DFT results

Sr2LiO2Br (R-3m); SevenNet-0 (machine-learned potential); formation energy from the elements -2.4 eV per atom
Ti4Pt3Cu (Pmmm); PET-OMat-S (machine-learned potential); formation energy from the elements -0.7 eV per atom